First-principles data

DFT (r2SCAN) run on Al4HfZrC5 (R3m), biaxial ε_∥ = +3%, (0001) plane finished: lattice parameter a = 3.428 angstrom, unit-cell edge length c = 40.42 angstrom, calculated density = 5.301 g/cm3, average nearest-neighbor distance = 2.109 angstrom, d_min(Zr–first shell) = 2.398 angstrom, distance from zirconium to the furthest atom in its first coordination sphere = 2.408 angstrom
DFT (PBE) run on ScMn6Ge6 (P6/mmm) finished: lattice parameter a = 5.123 angstrom, unit-cell edge length c = 8.101 angstrom, calculated density = 7.308 g/cm3, average nearest-neighbor distance = 2.540 angstrom; vs experiment: a = 5.176, c = 8.099 Å (HfFe6Ge6 type)
DFT (PBE) run on Ag3Bi2SbS6 (P-3m1) finished: lattice parameter a = 4.020 angstrom, unit-cell edge length c = 19.04 angstrom, calculated density = 6.579 g/cm3, average nearest-neighbor distance = 2.799 angstrom
DFT (PBE) run on anti-NiAs-type niobium nitride finished: lattice parameter a = 2.982 angstrom, unit-cell edge length c = 5.566 angstrom, calculated density = 8.282 g/cm3, average nearest-neighbor distance = 2.214 angstrom, minimum distance from Nb to any other atom = 2.214 angstrom; vs experiment: a = 2.967, c = 5.547 Å (δ', anti-NiAs type); NbN (phase not stated): density 8470 kg/m³
DFT (PBE) run on Ge2Si3 (Cm), pressure: 3 GPa finished: lattice parameter a = 12.93 angstrom, lattice constant b = 3.906 angstrom, unit-cell edge length c = 9.555 angstrom, calculated density = 3.631 g/cm3, average nearest-neighbor distance = 2.366 angstrom, d_min(Si–first shell) = 2.338 angstrom
DFT-LDA run on In4TeSe2S, nanosheet finished: lattice parameter a = 3.979 angstrom, lattice constant b = 6.852 angstrom, average nearest-neighbor distance = 2.591 angstrom, separation of the outermost nuclei along the surface normal = 5.510 angstrom
DFT (PBEsol) run on Co2Al5 (P63/mmc), biaxial ε_∥ = +1.6%, (0001) plane finished: lattice parameter a = 7.731 angstrom, unit-cell edge length c = 7.465 angstrom, calculated density = 4.345 g/cm3, average nearest-neighbor distance = 2.391 angstrom, d_min(Al–first shell) = 2.343 angstrom, distance from aluminum to the furthest atom in its first coordination sphere = 3.128 angstrom; vs experiment: unstrained Co2Al5 (D8_11, P63/mmc): a = 7.656, c = 7.593 Å; unstrained Co2Al5 (P63/mmc): density 4.329 g/cm³ (X-ray)
DFT (PBE) run on Hf3NbC4 (Pm-3m), pressure: 4 GPa finished: lattice parameter a = 4.578 angstrom, calculated density = 11.71 g/cm3, average nearest-neighbor distance = 2.289 angstrom, d_min(Nb–first shell) = 2.289 angstrom, distance from niobium to the furthest atom in its first coordination sphere = 2.289 angstrom, ΔV/V_0 = -1.504 %
PBE+D3(BJ) run on Mo4S5Se3 (P3m1) finished: lattice parameter a = 3.195 angstrom, unit-cell edge length c = 24.63 angstrom, calculated density = 5.957 g/cm3, average nearest-neighbor distance = 2.443 angstrom
PBE+D3(BJ) run on HfTaS3Se (P3m1), under uniaxial strain of -0.75% in the [1-100] direction finished: lattice parameter a = 3.476 angstrom, unit-cell edge length c = 11.71 angstrom, calculated density = 7.211 g/cm3, average nearest-neighbor distance = 2.518 angstrom, d_min(Hf–first shell) = 2.513 angstrom, distance from hafnium to the furthest atom in its first coordination sphere = 2.522 angstrom
DFT (PBEsol) run on Ga2AlN3 (P3m1), at 12 GPa finished: lattice parameter a = 3.102 angstrom, unit-cell edge length c = 15.08 angstrom, calculated density = 5.511 g/cm3, average nearest-neighbor distance = 1.885 angstrom, d_min(Ga–first shell) = 1.899 angstrom, distance from gallium to the furthest atom in its first coordination sphere = 1.924 angstrom
DFT (PBEsol) run on Mo2Co (Fm-3m) finished: lattice parameter a = 5.671 angstrom, calculated density = 9.133 g/cm3, average nearest-neighbor distance = 2.456 angstrom, d_min(Co–first shell) = 2.456 angstrom, distance from cobalt to the furthest atom in its first coordination sphere = 2.456 angstrom
DFT-LDA run on SnPbO3 (Amm2) finished: lattice parameter a = 4.024 angstrom, lattice constant b = 5.719 angstrom, unit-cell edge length c = 5.763 angstrom, calculated density = 9.362 g/cm3, average nearest-neighbor distance = 2.077 angstrom, d_min(O–first shell) = 1.997 angstrom; vs experiment: SnPbO3 (phase not stated): density 8.1 g/cm³
DFT (PBEsol) run on In4PAsSb2 (Cm), biaxial ε_∥ = +3%, (001) plane finished: lattice parameter a = 15.15 angstrom, lattice constant b = 4.552 angstrom, unit-cell edge length c = 7.483 angstrom, calculated density = 5.318 g/cm3, average nearest-neighbor distance = 2.672 angstrom, d_min(In–first shell) = 2.582 angstrom
DFT (PBE) run on chalcopyrite copper indium diselenide (I-42d), under uniaxial strain of +2.25% in the [110] direction finished: lattice parameter a = 5.941 angstrom, unit-cell edge length c = 11.64 angstrom, calculated density = 5.437 g/cm3, average nearest-neighbor distance = 2.502 angstrom, d_min(Se–first shell) = 2.450 angstrom, distance from selenium to the furthest atom in its first coordination sphere = 2.670 angstrom; vs experiment: unstrained CuInSe2 (chalcopyrite, I-42d): density 5.65 g/cm³; unstrained CuInSe2 (tetragonal, I-42d): a = 5.784 Å
DFT (PBE) run on α-PbO2-type germanium dioxide finished: lattice parameter a = 4.375 angstrom, lattice constant b = 5.411 angstrom, unit-cell edge length c = 4.840 angstrom, calculated density = 6.064 g/cm3, average nearest-neighbor distance = 1.899 angstrom, minimum distance from Ge to any other atom = 1.899 angstrom; vs experiment: GeO2 (amorphous): density 3.647 g/cm³